Calculated properties

ionizing electron–InH<sub>3</sub>(PH<sub>3</sub>) collision producing InH<sub>3</sub> + PH<sub>3</sub>⁺ + 2e in the gas phase by CCSD(T)//ωB97X-D3(BJ) (remark: not checked against measurements) → thermochemical threshold energy at 0 K 10.20 eV
e + Pt(CO)<sub>2</sub>(OH<sub>2</sub>) → H<sub>2</sub>O + Pt(CO)<sub>2</sub>+ + 2e (dissociative ionization, gas phase) by ωB97M-V//ωB97X-D3(BJ) (remark: not checked against measurements) → thermochemical threshold energy at 0 K 8.80 eV
electron-impact ion-pair formation from gas-phase SiH<sub>2</sub>(OSiH<sub>3</sub>) yielding SiH<sub>2</sub>⁻ and rearranged SiH<sub>3</sub>O⁺ by ωB97M-V//ωB97X-D3(BJ) (remark: not checked against measurements) → thermochemical threshold energy at 0 K 9.48 eV
gas-phase ion-pair formation e⁻ + nPr → CH3CH2CH⁺ (rearranged) + H⁻ + e⁻, parent molecule: propyl radical by ωB97M-V//ωB97X-D3(BJ) (remark: not checked against measurements) → thermochemical threshold energy at 0 K 10.07 eV
gas-phase dissociative electron attachment e⁻ + AuMe(C2H4) → Au(C2H4)⁻ (as loosely held pieces) + CH3 by r²SCAN-D4//ωB97X-D3(BJ) (remark: not checked against measurements) → thermochemical threshold energy at 0 K 1.53 eV
dissociative attachment process e + BrCN → N + CBr⁻ in the gas phase, parent molecule: cyanogen bromide by B2GP-PLYP-D3(BJ)//ωB97X-D3(BJ) (remark: not checked against measurements) → thermochemical threshold energy at 0 K 6.60 eV
the gas-phase dissociative ionization e⁻ + WOCl2 → WOCl + Cl⁺ + 2 e⁻ by PBE0-D3(BJ)//ωB97X-D3(BJ) (remark: not checked against measurements; a ground state's spin is unsure) → thermochemical threshold energy at 0 K 17.62 eV
the gas-phase dissociative ionization e⁻ + GeCpMe3 → GeMe3⁺ + Cp + 2 e⁻ by ωB97M-V//ωB97X-D3(BJ) (remark: not checked against measurements) → thermochemical threshold energy at 0 K 8.99 eV
the gas-phase ion-pair formation e⁻ + Te(SiMe3)Cl → Te(SiMe3)⁺ + Cl⁻ + e⁻ by CCSD(T)//ωB97X-D3(BJ) (remark: not checked against measurements) → thermochemical threshold energy at 0 K 6.98 eV
gas-phase dissociative ionization e⁻ + MnMe(CO)2 → Mn(CO)2⁺ + CH3 + 2 e⁻ by r²SCAN-D4//ωB97X-D3(BJ) (remark: not checked against measurements) → thermochemical threshold energy at 0 K 8.77 eV
gas-phase dissociative electron attachment e⁻ + Si(iBu)F2 → Si(iBu)F + F⁻ by r²SCAN-D4//ωB97X-D3(BJ) (remark: not checked against measurements) → thermochemical threshold energy at 0 K 2.18 eV
dissociative (e, 2e) ionisation of an isolated Li(allyl) molecule into a singly charged lithium cation and neutral allyl by ωB97M-V//ωB97X-D3(BJ) (remark: not checked against measurements) → thermochemical threshold energy at 0 K 7.58 eV
gas-phase dissociative electron attachment e⁻ + Zr(NEtMe)4 → Zr(NEtMe)3⁻ + NEtMe by PBE0-D3(BJ)//ωB97X-D3(BJ) (remark: not checked against measurements) → thermochemical threshold energy at 0 K 3.60 eV
the gas-phase dissociative ionization e⁻ + GeH3(SiH3) → GeH3⁺ + SiH3 + 2 e⁻ by CCSD(T)//ωB97X-D3(BJ) (remark: not checked against measurements) → thermochemical threshold energy at 0 K 11.08 eV
H-atom loss on electron ionization of gaseous SiH<sub>2</sub>(OH<sub>2</sub>) (products: SiH(OH<sub>2</sub>)⁺ + H + 2 e⁻) by PBE0-D3(BJ)//ωB97X-D3(BJ) (remark: not checked against measurements) → thermochemical threshold energy at 0 K 9.64 eV
dissociative electron ionisation of an isolated CHFI<sub>2</sub> molecule giving neutral CHFI, I⁺ and 2 outgoing electrons by ωB97M-V//ωB97X-D3(BJ) → thermochemical threshold energy at 0 K 12.36 eV